r2SCAN run on Y15GaGe16O56 [#8] finished: formation energy = -2.8 eV/atom
r²SCAN+U run on MnGa2F6 [#74] finished: formation energy = -2.6 eV/atom
a fit to the RPA's screening (on r²SCAN's bands) run on chalcopyrite BeGeAs2 finished: inverse range of the screening = 1.23 Å⁻¹
HSE06 run on La3B2N3 [P2/m] finished: volume = 16 Å³/atom
r2SCAN run on Al2Se2S [#9] finished: net magnetic moment = 0.0 μB/atom
r2SCAN run on RbTiNbO5 [#62] finished: formation energy = -3.0 eV/atom
r²SCAN+D4 run on antimony(III) telluride (Sb2Te3) [#12] finished: energy of a vacancy of Te in a face = 1.03 eV
r2SCAN run on (100) Y2Co2O7 surface [#227] (remark: on (100), next to O and Y) finished: barrier to splitting adsorbed H2 in r2SCAN = 0.40 eV, barrier to splitting gaseous H2 in r2SCAN = 0.25 eV, transition-state energy for splitting H2 in r2SCAN = 0.25 eV
r2SCAN run on Mg7TcBe8Si16P32 [#1] finished: density = 2.48 g/cm³, energy above competing phases = 87 meV/atom, cohesive energy = 4.02 eV/atom
r2SCAN run on (211) CdMn7O12 surface [#204] finished: surface energy = 1.3 J/m2
r2SCAN run on Ca2Ge3O8 [#12] finished: net magnetic moment = 0.0 μB/atom
DD-r²SCANH run on NH3BH3 [Cmc21] finished: calculated band gap = 9.7 eV
r2SCAN run on ordered SrGa1.5Al0.5 [#187] finished: shear modulus = 35 GPa, Young's modulus = 84 GPa
r2SCAN run on beta-lithium gallate finished: density = 4.21 g/cm³, energy above competing phases = -87 meV/atom, cohesive energy = 4.74 eV/atom; vs observed: density = 4.19 g/cm³ (orthorhombic, class 2mm)
r2SCAN run on Zn2AlO2N [#36] finished: depth of the self-trapped hole's level = 0.98 eV, hole self-trapping energy = 0.303 eV
r²SCAN+U run on (001) Na2Mn(SO4)2 surface [#15] finished: ionization energy = 6.2 eV